DFT results

Compound  Space group  Method  Result
CuLi5Te3  C2/c, no. 15  DFT-r2SCAN  average Bader charge of Li 0.88 e; average Bader charge of Cu 0.22 e; average Bader charge of Te -1.53 e
CuIn2Mg8  Immm, no. 71  DFT-r2SCAN  formation energy from the elements -0.07 eV atom⁻¹
As4AuCa2Pd3  P-4m2, no. 115  DFT-r2SCAN  elastic stiffness C11 121 GPa; elastic stiffness C12 74.6 GPa; elastic stiffness C13 89.3 GPa; elastic stiffness C33 141 GPa; elastic stiffness C44 24.3 GPa; elastic stiffness C66 15.7 GPa
AuCoHf4  P4/mmm, no. 123  DFT-r2SCAN  average Bader charge of Hf 0.70 e; average Bader charge of Co -1.37 e; average Bader charge of Au -1.43 e
LaPt3In2  Pnma  DFT-r2SCAN  formation energy from the elements -0.90 eV atom⁻¹
Ag4Lu  I4/m, no. 87  DFT-r2SCAN  plasma energy 4.94 eV; rms band velocity at the Fermi level 7.32 ×10⁵ m/s; electrical resistivity times electron MFP 16.0 ×10⁻¹⁶ Ω m²; minimum plasma frequency 4.89 eV; maximum plasma energy ħω_p 5.03 eV; resistivity × MFP along the best axis 14.7 ×10⁻¹⁶ Ω m²
MoZn5Zr6  Cmmm, no. 65  DFT-r2SCAN  reflectance at 450 nm 53 %; reflectance at 550 nm 56 %; reflectance at 633 nm 54 %; reflectance at 650 nm 53 %
GaNiSr  P4/nmm, no. 129  DFT-r2SCAN  strontium electric field gradient (Vzz) -0.55 ×10²¹ V/m²; EFG asymmetry (Sr) 0.00; magnitude of e²qQ/h at the Sr site 4.08 MHz; highest zero-field quadrupole resonance frequency of the Sr nuclei 0.679 MHz; nickel electric field gradient (Vzz) 2.01 ×10²¹ V/m²; EFG asymmetry (Ni) 0.00
BaLaNO  Pca21, no. 29  DFT-r2SCAN  dNN(La–O) 2.41 angstrom; dNN(La–N) 2.42 angstrom; dNN(Ba–O) 2.62 angstrom
AuRhTe2  R-3m, no. 166  r2SCAN+rVV10  average Bader volume per Au atom 33.7 Å^3; average Bader volume per Rh atom 17.6 Å^3; average Bader volume per Te atom 27.4 Å^3
C3Cr4Ge3Ti2  C2/c, no. 15  DFT-r2SCAN  magnetic moment 0.00 μ_B/atom
Ag3Br2F6P  C2/m, no. 12  DFT-r2SCAN  bulk elastic modulus 23 GPa
Al2BaO6Ti  C2/c, no. 15  DFT-r2SCAN  CBM effective mass 36.00 m0
Cu2Ni  C2/m, no. 12  DFT-r2SCAN  number of 3d electrons per nickel atom in filled states 8.9; Ni 3d-band center vs. EF (occupied states) -1.68 eV; number of 3d electrons per copper atom in filled states 9.8; Cu 3d-band center vs. EF (occupied states) -2.99 eV
Al3Ge2NiZr3  P-62m, no. 189  DFT-r2SCAN  lightness (L*) 76; CIE 1976 a* coordinate 4; CIELAB b* 1; C* 4
AlB4Nb3  Pmmm, no. 47  DFT-r2SCAN  interband contribution to ε2 at 3 eV 17; interband contribution to ε2 at 5 eV 10